Simulation summary

| Formula | Space group | Case | Theory | Result | measured |
|---|---|---|---|---|---|
| WZ indium phosphide(101̄0) | - | - | r²SCAN+rVV10 | surface formation energy 0.8 J m⁻² | InP (F-43m): surface energy = 0.86 J/m² ((110) face, fracture surface energy) |
| CdGe2I6 | P-31m | - | r²SCAN+rVV10 | heat of formation -0.4 eV/atom | - |
| Ba₂Nb₅O₉ | P4/mmm, #123 | - | r2SCAN | electrical resistivity of a square nanowire 8 nm wide at 300 K (r2SCAN, with any SOC correction) 39.4 uOhm cm; τ_Drude (300 K, r2SCAN, SOC-corrected where applicable) 21.7 fs; electrical resistivity due to phonon scattering at 77 K in the Ziman approximation, using r2SCAN with any correction for spin-orbit interaction 1.65 uOhm cm; r2SCAN plasma energy including any spin-orbit correction 3.08 eV; phonon-limited TCR at 300 K (r2SCAN, including any SOC correction) 0.451 % per K; r2SCAN electrical resistivity anisotropy ratio (max/min, including any SOC correction) 6.37 | - |
| CuFe₂V₃O₁₂ | P1̄, #2 | - | r²SCAN+U | computed energy band gap 0.7 eV | - |
| Sc₃Se₂S₂(201) | C2/m, #12 | - | r²SCAN+rVV10 | workfunction 4.0 eV | - |
| Ba₃Cr₂Se₆ | R3̄c, #167 | - | r2SCAN | bulk modulus K 49 GPa | - |
| tetragonal barium peroxide | - | - | perturbation theory (r²SCAN) | high-frequency dielectric constant used as input to AMSET 3.4 | - |
| Ti₃Si₂ | P4/mbm, #127 | - | r2SCAN | r2SCAN plasma frequency 3.47 eV; r2SCAN resistivity of a square wire of width 8 nm at 300 K 29.8 uOhm cm; r2SCAN electron-phonon resistivity at 77 K in the Ziman approximation 2.66 uOhm cm; electron transport lifetime τ_tr at 300 K (Drude model, r2SCAN) 13.0 fs; temperature coefficient of the phonon-limited resistivity at 300 K in r2SCAN 0.409 % per K; resistivity anisotropy ρ_max/ρ_min 1.90 | - |
| La2Mo3O12 | C2/c | - | r2SCAN | heat of formation -2.7 eV/atom | formation enthalpy = -4324 kJ/mol (monoclinic) |
| AuAlO2 | R-3m | (01-12) surface | r2SCAN | ionization potential 4.7 eV | - |
| ordered Mg₀.₅Cd₀.₅Te | P4̄m2, #115 | - | Boltzmann equation in r²SCAN+rVV10 | coherence fraction κ_C/(κ_P + κ_C) at 300 K from r2SCAN BTE calculations 0.90 %; max-to-min anisotropy ratio of the phonon thermal conductivity at 300 K from r²SCAN BTE calculations 1.14; lowest principal lattice thermal conductivity at 300 K from the phonon Boltzmann equation with r2SCAN force constants 4.85 W m⁻¹ K⁻¹; r2SCAN BTE mode-averaged phonon linewidth normalized by frequency at 300 K 1.33 %; average lattice thermal conductivity at 300 K from the Boltzmann transport equation with r2SCAN 5.29 W m⁻¹ K⁻¹ | - |
| MgGa₂SnN₄ | I4̄2m, #121 | - | r²SCAN, for one domain at 0 K | abs(d_33) 0.0 pC/N | - |
| Sc₃SnN₂ | P6₃/mmc, #194 | - | r2SCAN | logarithmic average phonon frequency ω_log in r2SCAN 28.0 meV; electron–phonon coupling constant times mean square phonon energy in r2SCAN 246 meV² | - |
| Zn2AlO2N | Cmc21 | - | r2SCAN | κ_L along the highest-κ direction at 300 K (r2SCAN, BTE) 26.67 W m⁻¹ K⁻¹ | - |
| Sr2Mn2O5 | Pbam | - | r²SCAN+U | D_calc 5.35 g/cc; decomposition energy (negative if stable) -20 meV atom⁻¹ | - |
| Mn₃CrSe₆(112̄6) | R3̄, #148 | - | r2SCAN | surface formation energy 0.4 J m⁻² | - |